Simulation summary

- monoclinic Sr₄GeI₄ [C2/m]: HSE06 theoretical bandgap energy 0.94 eV
- trigonal TlInHfBr₆ [P3̄1c]: r²SCAN+rVV10 magnitude of the Br quadrupole coupling constant 104 MHz, max. NQR freq. (Br) 57.0 MHz
- tetragonal CsLiCl₂ [P4/nmm]: r²SCAN+rVV10 V_zz at the Cs nucleus 3.85 ×10²¹ V/m², EFG asymmetry parameter η at the Cs site 0.00, magnitude of the Cs quadrupole coupling constant 0.319 MHz, max. NQR freq. (Cs) 0.068 MHz, V_zz at the Li nucleus -0.006 ×10²¹ V/m², EFG asymmetry parameter η at the Li site 0.00
- Sc11Pd4Ga9 [Cmmm]: r2SCAN minimum scandium–palladium bond distance d_min 2.65 Å, NN Ga–Ga separation 2.77 Å, minimum palladium–gallium bond distance d_min 2.78 Å, minimum scandium–gallium bond distance d_min 2.89 Å
- trigonal V₃TeCl₇ [P3m1]: r²SCAN+U+rVV10 E_f -1.29 eV per atom
- triclinic Mg₃Mo₂O₈(SeO₃) [P1̄]: r²SCAN+SOC magnitude of the valence-band spin splitting 0.00 meV, spin-splitting parameter α of the valence band 0.00 eV Å, CB spin splitting 0.00 meV, conduction-band spin-splitting coefficient α 0.00 eV Å
- BaBiS3 [P212121]: r²SCAN+rVV10 shifted to the HSE06 gap refractive index at 589 nm for light polarized along a 3.47, index of refraction along b at a wavelength of 589 nm 2.88, refractive index n in the crystallographic c direction at λ = 589 nm 3.37
- cubic Hf₃ZrBN₃ [Pm3̄m]: r2SCAN minimum hafnium–boron bond distance d_min 2.30 Å, minimum hafnium–nitrogen bond distance d_min 2.30 Å, minimum zirconium–nitrogen bond distance d_min 2.30 Å
- orthorhombic La₂YPd₂AgIn₃ [Amm2]: r2SCAN interband contribution to ε_2 at 0.5 eV 42, interband contribution to ε_2 at 0.75 eV 25, interband contribution to ε_2 at 1 eV 29, interband contribution to ε_2 at 1.25 eV 37, interband contribution to ε_2 at 1.5 eV 28, interband contribution to ε_2 at 2 eV 20
- tetragonal Ag₂ZrSn [P4/mmm]: r2SCAN volume-normalized absorption cross section of a small nanosphere in water (400–700 nm) 13 μm²/μm³, volume-normalized absorption cross section of a small nanosphere in water (700–1350 nm) 7.6 μm²/μm³
- orthorhombic ZrMnNi [Amm2]: r2SCAN density of electronic states at ε_F 0.61 per eV per atom
- La4SnSbTe2 [P2/m]: r²SCAN+rVV10 ρ × λ (worst axis) 34.8 ×10⁻¹⁶ Ω m²
- hexagonal Hf₂Ru₁₂P₇ [P6̄]: r2SCAN theoretical bandgap energy 0.00 eV
- Sc6Ir5In [Immm]: r2SCAN minimum scandium–iridium bond distance d_min 2.77 Å, minimum scandium–indium bond distance d_min 2.88 Å
- TaSbF10 [P-1]: r²SCAN+rVV10 electron band mass 1.40 m_0
- cubic Cs₂NaPuCl₆ [Fm3̄m]: r²SCAN+U Pu spin moment magnitude (with SOC) 4.53 μB, net μ_spin (SOC) 4.85 μB per formula unit